Computed values

Crystal; Space group; Case; Functional; Least plasma energy over polarisations [eV]
Cu2SnTe3; No. 6; wavelength: 633, thickness: 10; r²SCAN; 1.58